{"formula": "Zn3Pd2Sc", "sg": "P4mm, #99", "xc": "MACE-MPA-0 (machine-learned potential)", "cell volume per atom [Å³/atom]": 15.8}
{"formula": "InAl3P4", "sg": "Amm2", "xc": "PET-OMat-S (machine-learned potential)", "cell volume per atom [Å³/atom]": 22.1}
{"formula": "Pt2Cs4S2TeSe", "sg": "Cm, #8", "xc": "HSE06", "cell volume per atom [Å³/atom]": 32.6}
{"formula": "Pb3GeSi6", "sg": "R3m, #160", "xc": "HISS", "cell volume per atom [Å³/atom]": 25.2}
{"formula": "In4N3As", "sg": "P3m1, #156", "xc": "r²SCAN+D3(BJ)", "cell volume per atom [Å³/atom]": 18.1}
{"formula": "CoZnTi4N2", "sg": "Amm2, #38", "xc": "HSE06", "cell volume per atom [Å³/atom]": 11.8}
{"formula": "Cu2Ge", "sg": "Fm-3m", "xc": "PET-MAD-S 1.6 (machine-learned potential)", "cell volume per atom [Å³/atom]": 14.8}
{"formula": "beta-Sn3N4", "xc": "PBEsol", "cell volume per atom [Å³/atom]": 16.6}